{"compound": "ScAuZnIn", "space_group": "F-43m", "method": "r²SCAN", "volume [Å³ per atom]": 19}
{"compound": "SnGe₁₀Si", "space_group": "Cm", "system": "neutral Si self-interstitial (Siᵢ), 36-atom simulation cell", "method": "r²SCAN", "largest displacement magnitude among host-lattice atoms [angstrom]": 0.206}